DFT results

Task: estimate the r²SCAN result for Er at the Pb position in orthorhombic perovskite lead zirconium oxide [Pbam, #55] (Wyckoff position 4h, coordinated by 8 O at 2.73 Å on average).
Answer: Er–O nearest-neighbour bond length for charge +1 2.27 Å, displacement of Er from the lattice site in charge state +1 0.21 Å, Er–O nearest-neighbour bond length for charge -1 2.21 Å and displacement of Er from the lattice site in charge state -1 0.24 Å